Q: What does HSE06 hybrid DFT give for Sr incorporated on the Ga sublattice in monoclinic ordered Ga0.125Al0.875N [Cm] (ordered alloy)?
A: The nearest-neighbor Sr-N distance (charge state -1) is 2.28 Å and the Sr off-site displacement, q = -1 is 0.01 Å.